WCl6 adsorbed on a free monolayer of MoS2, coverage 0.72 per nm², intact
functional: ωB97M-V//r2SCAN+rVV10
remark: not checked against measurements
adsorption energy (negative if bound): -0.59 eV

amorphous In-Ga-Zn oxide (In:Ga:Zn = 2:1:2), O atom (bonded to 1 In, 2 Ga and 1 Zn at 1.85 to 2.25 Å), defect-free, quenched sample 2
functional: LAK on r2SCAN geometries
remark: such values missed their lab check; a learned potential made the glass
quadrupole coupling C_Q of ¹⁷O: 2.76 MHz

Ga$_2$O$_3$ in the amorphous phase, Ga atom (bonded to 4 O; to 5 O without the defect; 1.97 Å from the defect) at an O vacancy (charge +2; the missing O was bonded to 3 Ga; nearest metals Ga at 1.7 Å, Ga at 2.0 Å, Ga at 2.0 Å, Ga at 3.0 Å and Ga at 3.5 Å)
functional: LAK on r2SCAN geometries
remark: such values missed their lab check; a learned potential made the glass; includes a lasting rearrangement of the glass
quadrupole coupling C_Q of ⁷¹Ga: -8.1 MHz

bare TiN(100) surface, adsorbed atomic N, adsorbed at a surface density of 0.86 × 10¹⁴ per cm²
functional: r2SCAN on r2SCAN+rVV10 geometries
remark: a bond of the surface opens
work function with the adsorbate: 3.03 eV

gas-phase reaction Ir(thd)(CO)2 + H2 → IrH(CO)2 + Hthd, thd: 2,2,6,6-tetramethyl-3,5-heptanedionato
functional: r2SCAN-D4//PBE0-D3(BJ)
remark: not checked against measurements; the saddle lies below the separated products; oxidative addition wasn't searched
activation enthalpy at 298 K (one step, from separated reactants): 131.0 kJ/mol

oxygen at the Σ9 (114)[1$\bar{1}$0] symmetric tilt grain boundary in fcc rhodium, most favorable segregation site, 1 solute per 1.23 nm²
functional: r2SCAN meta-GGA
shortest O-Rh distance from the solute: 1.94 Å
Bader charge of the O solute: -0.86 e
Voronoi volume of the O solute: 10.8 Å³

C2 dissociation (C2* → 2 C*) over Ni(111)
functional: optB88-vdW//rev-vdW-DF2
remark: the same calculation in rev-vdW-DF2 missed its lab check
activation barrier from the adsorbed reactant: 1.49 eV

amorphous InGaZnO4 (cooled at 270 K/ps), O atom (bonded to 3 In and 1 Ga; 3.78 Å from the defect) at interstitial H (charge +1; as a hydroxyl; nearest metals Ga at 2.3 Å, Zn at 2.5 Å, Zn at 2.7 Å, In at 2.8 Å and In at 3.5 Å)
functional: r2SCAN meta-GGA
remark: not checked against measurements; a learned potential made the glass; includes a lasting rearrangement of the glass; without the cell's charged background, about 0.2 eV higher per unit of positive charge; with the core hole its sign may differ
initial-state O 1s binding-energy shift (relative to its element's mean in the defect-free film): 0.07 eV
initial-state O 1s binding-energy shift (relative to the same atom without the defect): 0.06 eV

β-Si$_3$N$_4$ (0001) with surface densities of 6.0 nm⁻² for NH$_2$ and 6.0 nm⁻² for NH, Ti atom (in C4H14N3Ti; bonded to 3 N, and to N of the surface) of the adsorbed product of the step N-Ti(NMe2)3* + NH3 → N-Ti(NH2)(NMe2)2* + HNMe2 (earlier: Ti(NMe2)4 binds at N-H and loses NMe2 as HNMe2), adsorbed at a surface density of 0.67 × 10¹⁴ per cm²
functional: r2SCAN on r2SCAN+rVV10 geometries
remark: the product may have lower forms
Bader charge of Ti (ground state): 2.07 e

reaction SiO* → O* + Si* on Si-terminated NbSi$_2$(10$\bar{1}$2)
functional: RPBE//rev-vdW-DF2
remark: not checked against measurements; the surface itself rearranges
reaction energy (each species adsorbed separately): -0.37 eV

gas-phase dissociative ionization e⁻ + Rh(acac) → Rh + acac⁺ (rearranged) + 2 e⁻, acac: acetylacetonato
functional: r2SCAN-D4//ωB97X-D3(BJ)
remark: not checked against measurements; a ground state's spin is unsure; an atom's spin-orbit lowering may be too small
thermochemical threshold energy at 0 K: 11.82 eV

InP (F-43m) with Mg on 6.25% of the In sites (1.2×10²¹ cm⁻³), periodic array of neutral dopants, at the undoped r2SCAN+rVV10 lattice, no spin-orbit coupling
functional: r2SCAN meta-GGA
remark: the same calculation in HSE06 missed its lab check
rise of the absorption edge: 0.614 eV
optical effective mass of the holes: 0.576 m_e
unscreened plasma energy: 1.71 eV